Calculations on W at the Ru(0001)/TiN(001) coincidence interface (interfacial solute density of one atom per 1.01 nm², 16:11 surface cells in coincidence at 4.3°, TiN side strained by 3.1% and -0.2%) with RPBE (remark: not checked against measurements; an idealized interface, with no sites tried inside the TiN) yield a solute segregation energy to the lowest-energy site from a substitutional site in bulk Ru (negative if bound) of -0.35 eV. Calculations on the Si-doped (11-23)[1-100] symmetric tilt GB in hcp Ru (solute replacing Ru at 0.6 Å from the GB plane, coverage of 1 atom per 0.83 nm²) with r2SCAN (remark: this method missed its lab check) yield an energy of the segregated solute minus that of the solute on a substitutional site in bulk Ru of -1.02 eV.